Sn2S3Se (P3m1), at 0.5 GPa
functional: PBE+D3(BJ)
change in volume: -1.693 %

hexagonal MgCo$_{4}$Ge (P-6m2), under 10 GPa
functional: PBE
change in volume: -5.894 %

tetragonal ordered PbZr$_{0.5}$Ti$_{0.5}$O$_{3}$ (P4/mmm), under 5 GPa
functional: PBEsol
change in volume: -2.599 %

trigonal ordered CdS$_{0.75}$Se$_{0.25}$ (P3m1), under 2 GPa
functional: PBE
change in volume: -3.563 %

Ba2TiZrO6 (P4/mmm), at 6 GPa
functional: PBEsol
change in volume: -3.257 %

tetragonal SnPbCs$_{2}$I$_{6}$ (P4/m), under 2 GPa
functional: LDA
change in volume: -7.632 %

rhombohedral ordered Sn$_{2.5}$Ge$_{0.5}$C$_{2}$ (R3m), under 15 GPa
functional: PBEsol
change in volume: -11.60 %

tetragonal ZrNbCN (P4/mmm), under 12 GPa
functional: PBEsol
change in volume: -3.748 %

tetragonal ordered Zr$_{0.5}$Ti$_{0.5}$O$_{2}$ (P-4m2), under 2 GPa
functional: PBE
change in volume: -1.347 %

trigonal BiSrSbO$_{6}$ (P312), under 15 GPa
functional: PBEsol
change in volume: -13.13 %

rhombohedral Ag$_{2}$I$_{3}$ (R-3c), under 2 GPa
functional: PBE
change in volume: -5.759 %

PbSiCSn (P3m1), at 0.5 GPa
functional: rev-vdW-DF2
change in volume: -0.746 %

trigonal PtPdTe$_{2}$ (P-3m1), under 3 GPa
functional: PBEsol
change in volume: -2.308 %

rhombohedral LaSbSc$_{2}$O$_{6}$ (R32), under 16 GPa
functional: r²SCAN
change in volume: -8.231 %

tetragonal InAuBa$_{2}$Cl$_{8}$ (P4mm), under 0.5 GPa
functional: PBE+D3(BJ)
change in volume: -2.520 %

SrIBr (P4/nmm), at 0.5 GPa
functional: PBE
change in volume: -1.937 %